Simulation summary

Q: What does DFT (PBE) give for Cu2ZnO4 (I41/amd, No. 141) (remark: doubtful: it includes the strain energy of another functional's geometry)?
A: The formation energy is -0.71 eV per atom.